First-principles data

Within r2SCAN, C diffusion along the coincidence interface of Cu(111) with N-terminated wurtzite AlN(000-1) (matched at 13:9 surface cells, rotated by 13.9°, AlN strained by -2.2% and -2.2%) (remark: this method missed its lab check; an idealized interface; the cell's two interfaces act on each other across the thin layer) is found to have an energy of substitutional C above the most favourable C configuration there of 0.29 eV and an energy difference between interstitial C and the most stable state of C there of 0.00 eV.